Calculated properties

MgPd2Cu (P4/mmm), neutral Pd antisite on the Mg site (Pd_Mg), 32-atom cell, from the pure elements; r²SCAN+SOC (remark: doubtful: it includes the strain energy of another functional's geometry); energy of formation 1.60 eV